DFT results

In<sub>4</sub>AlP<sub>4</sub>As (Cm); DFT (PBEsol); E<sub>form</sub> -0.26 eV per atom